DFT (PBE) predicts that CaCdCo4O8 (space group F-43m) (+1% biaxial strain in the (001) plane) has a strain-induced change in total energy of 0.663 meV per atom and a mean in-plane stress σ∥ (positive = tensile) of 1.196 GPa.